Calculated properties

## trigonal HfTaN (hafnium tantalum nitride) [P3m1, #156]
r2SCAN results
mean Bader basin volume (Hf): 13.5 Å³
mean Bader basin volume (Ta): 18.4 Å³
mean Bader basin volume (N): 10.9 Å³

## orthorhombic intermetallic Ti₄NbIr₃ [Pmmm, #47]
r2SCAN results
width of hyperbolic range: 0.00 eV
mean interband ε2 from 800 to 2500 nm: 44

## triclinic C₁₀H₂₂CoN₄O₁₆P₄ [P1̄, #2]
r2SCAN+U+rVV10 results
net moment: 0.05 μB/atom

## rhombohedral intermetallic YZr₃Ru₄ [R3̄m, #166]
r2SCAN results
interband ε2 (0.5 eV): 15
interband ε2 (0.75 eV): 22
interband ε2 (1 eV): 21
interband ε2 (1.25 eV): 25
interband ε2 (1.5 eV): 31
interband ε2 (2 eV): 19

## tetragonal BaCuFeAmO₅ [P4mm, #99]
r2SCAN+U results
net moment: 0.00 μB/atom

## rhombohedral intermetallic La₂Pd₁₇ [R3̄m, #166]
r2SCAN results
plasma frequency: 2.65 eV
rms Fermi velocity: 1.92 ×10⁵ m/s
resistivity times mean free path: 15.9 ×10⁻¹⁶ Ω m²
lowest plasma frequency: 2.64 eV
highest plasma frequency: 2.68 eV
resistivity times mean free path along best axis: 15.8 ×10⁻¹⁶ Ω m²

## K2Hf2S5 [C2/c]
r2SCAN+rVV10 results
computed least direct gap with spin-orbit coupling: 2.60 eV

## hexagonal intermetallic KSn₂ [P6₃/mmc, #194]
r2SCAN results
bulk modulus: 30 GPa

## tetragonal Hf₂CrB₂ (hafnium chromium boride) [P4/mbm, #127]
r2SCAN results
mean Bader charge (Hf): 1.54 e
mean Bader charge (Cr): 0.03 e
mean Bader charge (B): -1.56 e

## tetragonal Cs₂TlNi₂F₇ (cesium thallium nickel fluoride) [I4/mmm, #139]
r2SCAN+U shifted to the HSE06 gap results
refractive index at long wavelengths: 1.67
electronic permittivity: 2.79
refractive index at 589 nm: 1.69
birefringence at long wavelengths: 0.004
birefringence at 589 nm: 0.006
Abbe number: 50

## Eu2YbWO6 [C2/m]
r2SCAN+U results
sizes of spin moments (with spin-orbit coupling, Eu): 6.55 μB
sizes of spin moments (with spin-orbit coupling, Yb): 0.49 μB
sizes of spin moments (with spin-orbit coupling, W): 0.47 μB
net spin moment (with spin-orbit coupling): 14.02 μB per formula unit

## trigonal Ce₂PO₂ [P3̄m1, #164]
r2SCAN results
mean Bader charge (Ce): 2.04 e
mean Bader charge (P): -1.47 e
mean Bader charge (O): -1.30 e